Calculated properties

Calculations on BaCaPb (space group P4/nmm) with SevenNet-0 (machine-learned potential) (remark: doubtful: it relaxed to a cell whose proportions differ from the given one's by over 8%) yield a volume per atom of 40.4 Å^3/atom.
Calculations on the (010) facet of Bi₄AuPd (space group P2₁/c, #14) (13.6 Å film) with r²SCAN yield a density of states within about 0.2 eV of the Fermi energy of 0.404 states/eV per atom.